Computed values

When N substituting for O (site 5 of 8) in ScAlNb2O8 (Cm) (1 in 32) is calculated with DD-r2SCANH, the theoretical widest DOS gap near the Fermi level E$_F$ is 3.460 eV, the theoretical E$_{gap}$ (HOMO-LUMO) is 3.460 eV, the net μ$_{spin}$ per cell is 1 μ_B and the maximum local spin moment is 0.584 μ_B.